Calculated properties

Sn2CaGeTe4 (P2/m, monoclinic)
functional: r2SCAN+rVV10
Te 5s orbital occupancy per atom: 1.8
VBM-referenced center of mass of the occupied Te 5s partial DOS: -11.49 eV
Te 5p orbital occupancy per atom: 4.6
VBM-referenced center of mass of the occupied Te 5p partial DOS: -2.85 eV

C16H10O10Zn2 (P-1)
functional: r2SCAN+rVV10
Zn 3d orbital occupancy per atom: 9.9
VBM-referenced center of mass of the occupied Zn 3d partial DOS: -4.74 eV
H 1s orbital occupancy per atom: 0.6
VBM-referenced center of mass of the occupied H 1s partial DOS: -6.49 eV
C 2p orbital occupancy per atom: 2.6
VBM-referenced center of mass of the occupied C 2p partial DOS: -5.11 eV

FeRb2CsCl5 (I4/mcm, tetragonal)
functional: r2SCAN+U+rVV10
Cl 3p orbital occupancy per atom: 5.7
VBM-referenced center of mass of the occupied Cl 3p partial DOS: -2.21 eV

VZnCsCl6 (C2, monoclinic)
functional: r2SCAN+U+rVV10
Cs 5p orbital occupancy per atom: 6.0
VBM-referenced center of mass of the occupied Cs 5p partial DOS: -6.85 eV
Zn 3d orbital occupancy per atom: 10
VBM-referenced center of mass of the occupied Zn 3d partial DOS: -5.51 eV
V 3d orbital occupancy per atom: 3.4
VBM-referenced center of mass of the occupied V 3d partial DOS: -1.75 eV

In4Pt13La6 (Im-3m, cubic)
functional: r2SCAN
La 5d orbital occupancy per atom: 2.1
occupied La 5d band center relative to the Fermi level: -3.21 eV
La 4f orbital occupancy per atom: 0.2
occupied La 4f band center relative to the Fermi level: -2.86 eV
Pt 5d orbital occupancy per atom: 9.0
occupied Pt 5d band center relative to the Fermi level: -3.50 eV

In2NiBa6 (P2_1/c, monoclinic)
functional: r2SCAN
In 5p orbital occupancy per atom: 3.3
occupied In 5p band center relative to the Fermi level: -0.75 eV

Li3Fe2GaO6 (P-3m1)
functional: r2SCAN+U
Fe 3d orbital occupancy per atom: 5.7
VBM-referenced center of mass of the occupied Fe 3d partial DOS: -5.81 eV
Ga 4s orbital occupancy per atom: 0.5
VBM-referenced center of mass of the occupied Ga 4s partial DOS: -5.97 eV
Ga 4p orbital occupancy per atom: 0.7
VBM-referenced center of mass of the occupied Ga 4p partial DOS: -3.97 eV

Rh4Ge3P (Pm, monoclinic)
functional: r2SCAN
Rh 4d orbital occupancy per atom: 8.3
occupied Rh 4d band center relative to the Fermi level: -2.92 eV
Ge 4s orbital occupancy per atom: 1.4
occupied Ge 4s band center relative to the Fermi level: -9.08 eV
Ge 4p orbital occupancy per atom: 2.6
occupied Ge 4p band center relative to the Fermi level: -3.83 eV